compound; system; method; remark; computed smallest direct gap [eV]
As₂SeTe₂; freestanding sheet; PBE; doubtful; 1.021